Formula  Case  Functional  Remark  Result
clean InP(111)A-2×2  reaction AsH3(g) → AsH2* + H* (dissociative adsorption; AsH2 goes to the In atom and H to the P atom) at two bonded surface atoms (bare In and bare P), 1.80 nm² cell  transition-state theory on ωB97M-V//r2SCAN+rVV10  r2SCAN+rVV10 missed its lab check on barriers  decadic logarithm of the rate per available site in 1/s, from the gas phase over the barrier, at 1 Torr and 400 °C -3.4; decadic logarithm of the rate per available site in 1/s, from the gas phase over the barrier, at 1 Torr and 550 °C -2.3; decadic logarithm of the rate per available site in 1/s, from the gas phase over the barrier, at 1 Torr and 700 °C -1.4; log10 k (s⁻¹) for barrier crossing from the adsorbed state, 400 °C 3.8; log10 k (s⁻¹) for barrier crossing from the adsorbed state, 550 °C 5.3; log10 k (s⁻¹) for barrier crossing from the adsorbed state, 700 °C 6.4
fluorinated monoclinic ZrO2(-111), with 18.0 F per nm²  reaction Zr(OH)* + 3 F* → Zr vacancy + ZrF3(OH)(g) at a top Zr atom (originally bonded to 6 F; already out on the surface, 6.4 Å from its lattice site), in a rebuilt form of the surface, 1.33 nm² cell  ωB97M-V//r2SCAN+rVV10  not checked against measurements; includes a rearrangement of the surface; the surface has many rebuilt forms, and lower ones may exist; the surface is metastable, as it has a lower form  desorption energy of the etching product 2.80 eV